* orthorhombic dimolybdenum carbide, (100) in-plane biaxial strain of +1.5%: DFT-r2SCAN density of electronic states g(E) within roughly 0.4 eV on either side of the Fermi level 0.537 states/eV per atom, strain energy 7.752 meV per atom, average of the two in-plane principal stresses (tension taken as positive) 6.796 GPa
* HfTiTe4 [Imma]: r2SCAN+rVV10 density of electronic states g(E) within roughly 0.4 eV on either side of the Fermi level 0.341 states/eV per atom